According to HSE06 hybrid DFT, a neutral F_i center in rhombohedral Ag3As2FrRb2 (R-3m, #166) (32-atom cell, chemical potentials of the pure elements) (remark: doubtful: it includes the strain energy of another functional's geometry) has a formation energy of -2.40 eV. At the DFT (PBEsol) level, an I_Se center in a sheet of Se2V (1 in every 24 substituted) (remark: doubtful: the moment doesn't fit the electron count, so bands are partly filled on this k-mesh) shows a net spin moment of the cell of 10.75 μB and a largest spin moment on one atom of 0.835 μB. According to r2SCAN meta-GGA, a neutral Au_Mg center (next to 2 Au and 10 Mg) in cubic AuMg7 (Fm-3m, #225) (64-atom host supercell) (remark: doubtful) has a density of states within about 0.4 eV of the Fermi level of 0.449 states/eV per atom. At the HSE06 hybrid DFT level, the (1 0 0) surface of orthorhombic Ga2In3PSb4 (Imm2, #44) (slab thickness = 8.8 Å) shows a computed band gap of 1.07 eV. At the HSE06+D3(BJ) level, a Cl_S center (next to 3 Sn) in monoclinic GeS4Se4Sn3 (P2/m, #10) (1 in every 8 substituted) shows a computed widest gap near the Fermi level of 0.966 eV and a computed gap between filled and empty levels of 0.000 eV. At the rVV10 level, a neutral Al-on-Sb antisite in InAlAsSb (Pmmn) (32-atom cell, from the pure elements) (remark: doubtful: it includes the strain energy of another functional's geometry) shows a formation energy of -0.12 eV. According to DFT (PBEsol), hexagonal AuC2Nb4Si (P-6m2, #187) has an elastic constant C33 of 311.9 GPa, an elastic constant C44 of 109.2 GPa, a Poisson's ratio (Hill average) of 0.323, a longitudinal speed of sound in a polycrystal of 6.046 km/s, a transverse speed of sound in a polycrystal of 3.091 km/s and an elastic Debye temperature of 426.0 K. According to r2SCAN+rVV10, an Au_Pt center (site 1 of 2) in tetragonal AlPt3 (I4/mcm, #140) (1 in every 24 substituted) has a substitution energy of 0.61 eV. At the DFT-LDA level, Zr3Se2 (Fmmm) shows a computed band gap of 0.00 eV. At the HSE06 hybrid DFT level, a neutral In_Si center in a sheet of InSiTe3 (30-atom host supercell) shows a computed widest gap near the Fermi level of 1.456 eV and a computed gap between filled and empty levels of 0.000 eV. At the r2SCAN meta-GGA level, a neutral N_i center in orthorhombic GaN8Sc6Y (Pmm2, #25) (32-atom cell, chemical potentials of the pure elements) shows a formation energy of 1.92 eV. At the HISS level, the (1 1 1) surface of cubic Mg2NSc6 (Fm-3m, #225) (slab thickness = 10.4 Å) shows a computed band gap of 0.00 eV. At the r2SCAN+D3(BJ) level, the (10-10) surface of trigonal RuV2 (P-3m1, #164) (slab thickness = 10.7 Å) shows a surface energy of 3.53 J/m². According to DFT (PBEsol), monoclinic La6NO5 (C2/m, #12) (remark: without LO-TO splitting) has a highest zone-center phonon of 362 cm⁻¹. According to HSE06 hybrid DFT, the (1 1 0) surface of orthorhombic Pd3Sr2 (Cmce, #64) (slab thickness = 7.2 Å) has a work function of 3.08 eV. At the r2SCAN meta-GGA level, trigonal C2Ge2Si3Sn (P3m1, #156) shows a density of states within about 0.4 eV of the Fermi level of 0.095 states/eV per atom.